We ran r2SCAN+rVV10 shifted to the HSE06 gap on Sm3NdS6 [P21/m, no. 11] and found that its static index of refraction (electronic only) is 2.52, its electronic contribution to the dielectric constant is 6.37, its index of refraction at 589 nm is 2.72, its long-wavelength refractive-index anisotropy is 0.029, its birefringence at a wavelength of 589 nm is 0.040 and its direct absorption onset at α = 1 μm⁻¹ is 2.39 eV. When TiB [Pnma, no. 62] is calculated with r2SCAN, the bulk modulus B0 is 216 GPa. When NbNiLaBaO6 [P1, no. 1] is calculated with r2SCAN+U, the electron m* at 5° relative to the a axis is 2.3 m0, the electron effective mass at 6° from the b axis is 6.5 m0 and the me* at 3° from the ab-plane normal is 16 m0. When the 121Sb Mössbauer spectrum of LaNbRh2Sb2 [Pmn21] is calculated with r2SCAN, the ⟨δ⟩ relative to InSb is 1.79 mm/s. When KLaGeSe4 [P21] is calculated with r2SCAN+rVV10, the K 3p orbital occupancy per atom is 6.0, the mean energy of the filled potassium 3p states measured from the valence band edge is -13.35 eV, the La 5d orbital occupancy per atom is 1.7, the La 4f orbital occupancy per atom is 0.2, the mean energy of the filled lanthanum 4f states measured from the valence band edge is -1.10 eV and the Ge 4s orbital occupancy per atom is 1.2. When LiNpSe2 [R-3m] is calculated with r2SCAN shifted to the HSE06 gap, the static index of refraction (electronic only) is 2.71, the electronic contribution to the dielectric constant is 7.34, the index of refraction at 589 nm is 3.03, the long-wavelength refractive-index anisotropy is 0.555, the birefringence at a wavelength of 589 nm is 1.071 and the direct absorption onset at α = 1 μm⁻¹ is 1.53 eV. When K2CuCr2O8·2H2O [P-1, no. 2] is calculated with r2SCAN+U, the heat of formation is -1.56 eV per atom. We ran r2SCAN+rVV10 on UK2As2Se6 [P-1, no. 2] and found that its hole mass mh at 14° off the b-axis is 8.5 m0 and its effective mass of holes at 15° to the a-axis is 15 m0. We ran r2SCAN on RuLa2Ge [P21/m, no. 11] and found that its DOS at the Fermi level is 0.75 per eV per atom. We ran r2SCAN on TiCu4S4 [I-42m, no. 121] and found that its avg. Bader vol. (Cu) is 13.6 Å^3, its avg. Bader vol. (Ti) is 9.3 Å^3 and its avg. Bader vol. (S) is 22.8 Å^3. We ran r2SCAN on Pt7Co [Fm-3m, no. 225] and found that its principal EFG component Vzz at the Co site is 0.00 ×10²¹ V/m². We ran r2SCAN+U on Mn2AsPO7 [Cm, no. 8] and found that its energy above hull (E_hull) is 5 meV atom⁻¹ and its ρ_calc is 4.10 g/cm^3.